Computed values

At the r2SCAN meta-GGA level, Ga2In2Au7 (C2/m) (remark: doubtful: it relaxed to a cell whose proportions differ from the given one's by over 8%) shows a formation energy of -0.17 eV atom⁻¹.
At the PET-MAD-S 1.6 (machine-learned potential) level, La3CSb (P63/mmc) shows a formation energy of -0.71 eV atom⁻¹.
At the HSE06 hybrid DFT level, Hg2Cd3S2Se3 (R3m) shows a formation energy of -0.58 eV atom⁻¹.
According to DFT-LDA, In4Au2Mg3 (C2/m) (remark: doubtful: it includes the strain energy of another functional's geometry) has a formation energy of -0.28 eV atom⁻¹.
According to optB88-vdW, BiCs4SbO5 (Cm) has a formation energy of -1.66 eV atom⁻¹.
According to DFT-LDA, GaCsP (Immm) (remark: doubtful: it includes the strain energy of another functional's geometry) has a formation energy of -0.37 eV atom⁻¹.
According to GGA-PBEsol, RuIr5Ta2Si4 (I4/mmm) has a formation energy of -0.64 eV atom⁻¹.
According to SevenNet-0 (machine-learned potential), Pt4Ta4SiGe3 (Pm) (remark: doubtful: it relaxed to a cell whose proportions differ from the given one's by over 8%) has a formation energy of -0.56 eV atom⁻¹.
According to r²SCAN+D3(BJ), an atomically thin sheet of Mo2WSe6 (Cm) (1 monolayer) has a formation energy of -0.62 eV atom⁻¹.
At the PET-OMAD-S (machine-learned potential) level, In2Hf6N (P-3m1) shows a formation energy of -0.58 eV atom⁻¹.
According to GAM, Nb2N3 (Pnma) (remark: doubtful: it includes the strain energy of another functional's geometry) has a formation energy of -0.24 eV atom⁻¹.
According to PET-MAD-S 1.6 (machine-learned potential), AgAu2RhMg4 (R-3m) has a formation energy of -0.50 eV atom⁻¹.
At the DFT-LDA level, Fe5Pd7 (C2/m) (remark: doubtful: it includes the strain energy of another functional's geometry) shows a formation energy of 0.05 eV atom⁻¹.
At the r2SCAN meta-GGA level, Ba2SiGeTe6 (P1) shows a formation energy of -0.86 eV atom⁻¹.
At the N12 level, Ta6W5Ru (Immm) (remark: doubtful: it includes the strain energy of another functional's geometry) shows a formation energy of -0.16 eV atom⁻¹.
According to r2SCAN meta-GGA, GaV2Ti2S8 (Imm2) has a formation energy of -1.36 eV atom⁻¹.
According to MACE-MPA-0+D3(BJ) (machine-learned potential), GaIn5Se3S3 (Cm) has a formation energy of -0.56 eV atom⁻¹.
At the HSE06 hybrid DFT level, Sn6Co4Y (I-42m) (remark: doubtful: it includes the strain energy of another functional's geometry) shows a formation energy of -0.05 eV atom⁻¹.
According to rVV10, GaRhSe3 (P21/m) has a formation energy of -0.41 eV atom⁻¹.
According to HSE06 hybrid DFT, AlCuPd2 (I4/mmm) (remark: doubtful: it includes the strain energy of another functional's geometry) has a formation energy of -0.79 eV atom⁻¹.
According to PET-OMat-S (machine-learned potential), Co2Al5 (P63/mmc) has a formation energy of -0.45 eV atom⁻¹. When it is measured, the formation enthalpy is -70 kcal/mol, or -0.434 eV/atom (hexagonal).
According to GGA-PBEsol, LaLu2NbO7 (Cmcm) has a formation energy of -3.42 eV atom⁻¹.
At the r²SCAN+rVV10 level, SrFeO6I (P312) (remark: not the ground state; doubtful: it includes the strain energy of another functional's geometry) shows a formation energy of -1.58 eV atom⁻¹.
According to TM, In2Sc6O (Fm-3m) (remark: doubtful: it includes the strain energy of another functional's geometry) has a formation energy of -0.99 eV atom⁻¹.